optB88-vdW//r2SCAN+rVV10 gives the reaction [C4H9S]* + HfCp(OMe)3 → OMe* + [C4H9S]Hf(C5H5)(OMe)2 (HfCp(OMe)3 = (cyclopentadienyl)trimethoxohafnium) at a full inhibitor layer of butanethiol (bound by BuSH + OH* → C4H9S* + H2O; 3.3 per nm²) on amorphous HfO$_2$ with 6.7×10¹⁴ OH/cm² (simulation cell cross-section 1.19 nm²) (remark: not checked against measurements; in the adsorbed product the ligand only bridges to the surface; one patch of a glass that a learned potential made) a reaction energy (from the separated reactants to the adsorbed products) of -0.65 eV.
transition-state theory on r2SCAN+rVV10 gives the reaction AlHMe2 → C2H6Al* + H* (by C-H scission, on the surface's metal atoms; AlHMe2 = hydridodimethylaluminium) at a full inhibitor layer of butanethiol (bound by BuSH → C4H9S* + ½ H2; 5.6 per nm²) on clean (100)-oriented TiN surface (1.78 nm² periodic slab, gas held at 10 Pa) (remark: not checked against measurements; an unconfirmed saddle; assumes that the H is carried off; its electronic state is in doubt; other bonds change too; the inhibitors move aside, over an unknown barrier; the reference layer relaxed to a lower form; with estimated vibrations) a log10 of the net rate per site in s⁻¹, ignoring competing reactions (150 °C) of -21.7, a log10 of the net rate per site in s⁻¹, ignoring competing reactions (250 °C) of -18.0 and a log10 of the net rate per site in s⁻¹, ignoring competing reactions (350 °C) of -15.5.